First-principles data

zinc iron antimonide (ZnFeSb) (P4/nmm, tetragonal), same cell size and shape as CuFeSb | PBEsol+SOC | magnetization M: 0.74 Bohr magnetons per atom
Ag3SbTe3 (R3c) | DFT (r2SCAN) | calculated energy gap: 0.71 eV
As3Ba4BiInTl3 (Cm, monoclinic) | DFT (r2SCAN) | average volume per atom: 35.6 Å3/atom
γ-N4Si3 | HISS | calculated energy gap: 5.54 eV; vs experiment: band gap = 5.05 eV (γ, spinel, direct)
AgAsLi2S4 (I-42m, tetragonal) | SCAN | calculated minimum direct band gap: 2.084 eV
ordered AlP0.25As0.75 (Pmm2, orthorhombic) | hybrid DFT (HSE06) (remark: doubtful) | harmonic average of the effective mass of holes over crystal directions: 0.279 m₀
ordered Ba0.5Ca0.5ZnIn (P-3m1, trigonal) | DFT (PBEsol) | DOS near EF (about ±0.2 eV): 0.429 states/eV per atom | modulus of rigidity (Hill average): 29.40 GPa | aggregate Young's modulus Y (VRH): 71.45 GPa | C11: 102.8 GPa | C12: 25.19 GPa | C13: 17.98 GPa
double perovskite Ba2NbO6Sc (Fm-3m, cubic) | HSE06+BSE | lowest direct exciton binding energy: 0.514 eV | n_BSE(589 nm): 2.326
Sc2PdCuAl4 intermetallic (Amm2, orthorhombic) | r2SCAN+SOC | calculated energy gap: 0.00 eV
In2AgZn (Pm) | LDA (VWN) | calculated energy gap: 0.00 eV
Sr2PdAg intermetallic (P4/mmm, tetragonal) | MS2 | average volume per atom: 27.6 Å3/atom
Au2Al (P21/m) | hybrid DFT (HSE06) | calculated energy gap: 0.00 eV; vs experiment: Au2Al (phase not stated): band gap = 0 eV (metallic, no gap)
FeCoAl2 intermetallic (Fm-3m, cubic), at a pressure of 15 GPa | BEEF-vdW | lowest q = 0 optical phonon frequency ν_opt (minus sign if imaginary): 276.1 cm⁻¹
TiIrCoGe (I-4m2) | PET-OMat-S (machine-learned potential) | modulus of rigidity (Hill average): 66.55 GPa | aggregate Young's modulus Y (VRH): 180.5 GPa | C11: 248.1 GPa | C12: 207.3 GPa | C13: 157.0 GPa | C33: 344.8 GPa
LaNiCu2 intermetallic (R3m, rhombohedral) | DFT (r2SCAN) | ρ0λ within the basal plane: 14.18 10⁻¹⁶ Ω m² | c-axis resistivity–mean free path product: 27.67 10⁻¹⁶ Ω m²
Al2As2InSb (Cm, monoclinic) | DFT (LDA) (remark: doubtful: it includes the strain energy of another functional's geometry) | ΔHf: -0.27 eV atom⁻¹
AlAs3BiIn3 (R3m, rhombohedral) | DFT (r2SCAN) | DOS near EF (about ±0.2 eV): 0.056 states/eV per atom
SnS (P3m1), +1.5% biaxial strain in the (0001) plane, other dimensions held | r2SCAN+rVV10 | ⟨dNN⟩: 2.632 Å | smallest first-neighbour distance of tin: 2.632 Å | maximum distance from Sn to its first-shell neighbors: 2.632 Å
Ca2Ge (Fm-3m) | DFT (r2SCAN) | calculated energy gap: 0.82 eV
Ge2SSe3 (Pm) | DFT (LDA) (remark: doubtful: it includes the strain energy of another functional's geometry) | ΔHf: -0.19 eV atom⁻¹
ordered Sn0.5Ge0.5O2 (Pmmm, orthorhombic), +4.5% [100] uniaxial strain | hybrid DFT (HSE06) | lowest q = 0 optical phonon frequency ν_opt (minus sign if imaginary): 98.03 cm⁻¹
MnCu intermetallic (P4/mmm, tetragonal) | r2SCAN+SOC | DOS near EF (about ±0.4 eV): 0.413 states/eV per atom | largest local spin magnetic moment μ_spin: 3.855 Bohr magnetons | maximum on-site orbital magnetic moment (absolute value): 0.006 Bohr magnetons
V3Zn intermetallic (Cmmm, orthorhombic) | hybrid DFT (HSE06) | bulk modulus B: 173 GPa
BaCaCO3F2 (P63/mmc) | DFT (PBEsol) | low-frequency dielectric constant: 25.0